Calculated properties

[r2SCAN+rVV10] tetragonal SSb2Sc2Sr2 (I4/mmm): absorption cross section per particle volume (C_abs/V) for a small sphere immersed in water, 400 to 700 nm = 12 μm²/μm³, absorption cross section per particle volume (C_abs/V) for a small sphere immersed in water, 700 to 1350 nm = 8.3 μm²/μm³
[r2SCAN] orthorhombic RbFeZrS3 (rubidium iron zirconium sulfide) (Cmcm): formation energy per atom = -1.44 eV per atom